Simulation summary

Calculations on a C atom (bonded to 3 H and Si; one of 3 alike) of intact adsorbed SiHMe3 on adsorbate-free cubic-phase TaN(100) with structural distortion (θ = 0.65 nm⁻²) with r2SCAN ΔSCF on r2SCAN+rVV10 geometries (remark: not checked against measurements; the thin slab distorts; the surface is metastable, as it has a lower form; the slab is probably too thin, so it may be 0.4 eV off; at best metastable, as a reacted form is lower) yield an initial-state part of the C 1s shift (relative to C bonded to 3 H and Si in gaseous SiHMe3, after adding the adsorbate-free surface's work function) of 1.01 eV. Calculations on zinc(II) oxide (ZnO) in #186 (WZ, uniaxial strain ⊥ (101̄0), laterally clamped) with DFT (PBEsol) yield a true stress at 1.2% tensile strain of 2.35 GPa, a true stress at 3% tensile strain of 5.93 GPa, a true stress at 6% tensile strain of 11.5 GPa, a true stress at 9% tensile strain of 16.6 GPa, a true stress at 12% tensile strain of 21.0 GPa and a true stress at 15% tensile strain of 24.1 GPa. Calculations on the reaction Al* + 3 F* + 3 Hacnac(g) → Al vacancy + Al(acnac)3(g) + 3 HF(g) (acnac = 4-iminopent-2-en-2-olate) at a top Al atom (originally bonded to 5 F) on α-AlF3(01-12) at its fivefold site (1.92 nm² cell) with r2SCAN+rVV10 (remark: this method missed its lab check on which materials etch) yield a ΔE_rxn per atom removed (overall reaction) of 5.27 eV. With optB88-vdW//rev-vdW-DF2, we obtain for the reaction Ir(acac)3(g) + 18 HCOOH(g) → Ir(s) + 33 CO(g) + 39/2 H2(g) + 9 H2O(g) (acac: acetylacetonate) (remark: this method missed its lab check, putting depositions too far uphill) a ZPE-uncorrected reaction energy (electronic energies only) of 35.86 eV, a Gibbs free energy of reaction at 200 °C and 1 bar partial pressure of each gas of 0.94 eV, a Gibbs free energy of reaction at 300 °C and 1 bar partial pressure of each gas of -5.09 eV and a Gibbs free energy of reaction at 400 °C and 1 bar partial pressure of each gas of -11.13 eV. With r2SCAN on r2SCAN+rVV10 geometries, we obtain for a vacuum-separated ZrO₂ (011) slab containing 8 cation planes and constructed from the non-centrosymmetric orthorhombic structure (space group Pca2_1) (polarized along c, with F⁻ adsorbates on the positive surface and fluorine substituted for oxygen on the negative, each at a coverage of 2 per 38 Å²) (remark: not checked against measurements; includes the effect of the field from its faces' net charge; the bare film is only metastable; it may have no barrier to the lower form; only metastable) a ΔE per added surface charge pair vs. the bare slab (HF consumed, H₂O released, ΔE < 0 is favorable) of -2.627 eV. With transition-state theory on r2SCAN+rVV10, we obtain for a Ga monomer on Cu(110) (remark: this method missed its lab check on barriers; the prefactor is assumed, and may be tenfold off) a surface exchange rate per path for the adatom at 25 °C of 1.5e+07 s⁻¹, a surface exchange rate per path for the adatom at 100 °C of 1.6e+08 s⁻¹, a surface exchange rate per path for the adatom at 250 °C of 2.5e+09 s⁻¹ and a surface exchange rate per path for the adatom at 400 °C of 1.1e+10 s⁻¹. With r2SCAN+rVV10, we obtain for a surface Si atom (bonded to 3 Si, and to Cl of the adsorbate; 0.2 Å above the adsorbate-free surface's top heavy atom) beside reacted SiMe3Cl (split into C3H9Si (on Si) and Cl (on Si)) on bare Si(111), with adatoms and rest atoms (2×2) (θ = 0.65 nm⁻²) (remark: the real surface's full reconstruction is left out; other products may be lower) a shortest Si-Si bond distance of 2.45 angstrom, a longest Si–Si bond length of 2.46 angstrom and a d(Si–Cl_ads) of 2.08 angstrom. Calculations on the reaction PH3(g) + Cl* → PH2* + HCl(g) (exchange with a surface group; the molecule's H atom bonds to the surface group's Cl atom, and the rest of the molecule stays on the surface) at a surface Ga atom on otherwise clean GaAs(001)-c(4×4)α (neighbouring As bonded to H, the block's central dimer, 1.28 nm² in-plane cell) with transition-state theory on r2SCAN+rVV10 (remark: not checked against measurements; the barrier may be largely the molecule's release from another site) yield a log10(rate/s⁻¹) per free site from the gas at 1 Torr, 400 °C of -2.9, a log10(rate/s⁻¹) per free site from the gas at 1 Torr, 550 °C of -1.7, a log10(rate/s⁻¹) per free site from the gas at 1 Torr, 700 °C of -0.8, a lg(k/s⁻¹), adsorbed state → TS, at 400 °C of 1.3, a lg(k/s⁻¹), adsorbed state → TS, at 550 °C of 3.5 and a lg(k/s⁻¹), adsorbed state → TS, at 700 °C of 5.0. Calculations on one S atom on free-standing pristine graphene with HSE06-D3(BJ) on r2SCAN+rVV10 geometries (remark: r2SCAN+rVV10 missed the one such barrier measured; bonds of the sheet break open; the atom probably desorbs more easily than it passes; partly strain, at r2SCAN+rVV10's lattice constant) yield an E_a for sheet penetration from the landing site of 9.85 eV. Calculations on the band of the umbrella of CH3 bonded to Si and W (mixed with the antisymmetric deformation of CH3 bonded to Si and W; 2 modes per cell) at the reacting site after the step SiMe3(NMe2) → SiMe3* + NMe2* on bare W(110) surface (1.1 nm² supercell) with r2SCAN+rVV10 (remark: the product may have lower forms) yield a relative weight of the specified vibration in the band of 74 %. With HSE06 on r2SCAN geometries, we obtain for a Zn atom (bonded to 4 O; 3.99 Å from the defect) at an O vacancy (charge +2; the missing O was bonded to 1 Ga and 2 Zn; nearest metals Zn at 1.9 Å, Ga at 2.2 Å, Zn at 2.6 Å, Ga at 3.2 Å and Ga at 3.9 Å) in Ga-Zn-O in the amorphous phase (Ga:Zn at. ratio 1:2) (remark: such values missed their lab check; a learned potential made the glass; includes a lasting rearrangement of the glass) a ⁶⁷Zn quadrupole coupling C_Q (eQV_zz/h) of 20.6 MHz. Calculations on an O atom (bonded to 4 Zn; 3.35 Å from the defect) at interstitial H (charge +1; as a hydroxyl; nearest metals Ga at 2.4 Å, Ga at 2.5 Å, Zn at 2.6 Å, Zn at 2.7 Å and Ga at 2.9 Å) in amorphous In-Ga-Zn-O (In:Ga:Zn = 1:3:6) with LAK on r2SCAN geometries (remark: such values missed their lab check; a learned potential made the glass) yield an oxygen-17 quadrupolar coupling C_Q of 1.54 MHz.